Simulation summary

Compound & Symmetry & System & Theory & Remark & Result \\
\hline
Ti$_{3}$Si$_{4}$C$_{7}$ & R3m, no. 160 & Al$_{\mathrm{Si}}$ defect (site 4 of 4), doped with 8.33% aluminum & DFT-r2SCAN & - & calculated largest E$_{g}$ near the Fermi energy 0.890 eV; calculated electronic gap between occupied and empty levels 0.000 eV \\
YAlO3 & Pnma & Hg substituting for Al, 1 in 8 & DFT-r2SCAN & - & substitution energy E$_{sub}$ 10.8 eV \\
Cu$_{4}$ScP$_{2}$ & P4$_{2}$/mnm, no. 136 & neutral P$_{\mathrm{Cu}}$ defect, 28-site supercell & DFT-HSE06 & - & DOS near E$_{F}$ (about ±0.4 eV) 0.180 states/eV per atom \\
Ni$_{9}$W$_{4}$ & R$\bar{3}$m, no. 166 & (10$\bar{1}$1) face, 7.9 Å thick layer & DFT-r2SCAN & - & surface energy per unit area 2.8 J/m² \\
Cr$_{5}$V & Cmmm, no. 65 & neutral Vac$_{\mathrm{Cr}}$ defect (next to 8 Cr), V-rich limit, 24-atom supercell & MACE-MPA-0 (machine-learned potential) & - & formation energy 3.3 eV \\
Sr$_{3}$AsSb & Pmmn, no. 59 & (100) face, 9.5 Å thick layer & DFT-HSE06 & - & surface energy per unit area 0.8 J/m² \\
SnIn$_{2}$Ag$_{2}$ & P4/mbm, no. 127 & - & DFT-PBEsol & doubtful & DOS near E$_{F}$ (about ±0.2 eV) 0.456 states/eV per atom \\
ordered ScSe$_{0.8}$S$_{0.2}$ & I4/m, no. 87 & (100) face, 8.5 Å thick layer & DFT-PBEsol & - & DOS near E$_{F}$ (about ±0.2 eV) 0.645 states/eV per atom \\
InCu$_{2}$Ca & Pmma, no. 51 & (001) face, 7.2 Å thick layer & HISS & - & vacuum work function 3.8 eV \\
Ti2TaNbN4 & I4/mmm & S substituting for N (next to 1 Nb, 1 Ta and 4 Ti), 1 in 20 & r2SCAN+SOC & - & DOS near E$_{F}$ (about ±0.4 eV) 0.416 states/eV per atom \\
Co$_{3}$Si$_{7}$ & Im$\bar{3}$m, no. 229 & Ga$_{\mathrm{Si}}$ defect (4-fold site), 1/28 substitution & DFT-r2SCAN & doubtful & substitution energy E$_{sub}$ -0.2 eV \\
In$_{5}$Ag & P4/mmm, no. 123 & (110) face, 6.9 Å thick layer & DFT-PBEsol & doubtful & DOS near E$_{F}$ (about ±0.2 eV) 0.367 states/eV per atom \\